An O atom (bonded to 4 In at 2.12 to 2.40 Å) in am-In2O3 (defect-free, melt-quenched sample 3) was studied in LAK on r2SCAN geometries (remark: such values missed their lab check; a learned potential made the glass), where its ¹⁷O QCC (C_Q) equals -2.34 MHz. An O atom (bonded to 2 In and 2 Ga at 1.94 to 2.34 Å) in indium gallium oxide (amorphous, 1 In per 1 Ga) (defect-free, melt-quenched sample 2) was studied in r2SCAN with semicore states (remark: such values missed their lab check; a learned potential made the glass), where its ¹⁷O QCC (C_Q) equals 2.15 MHz.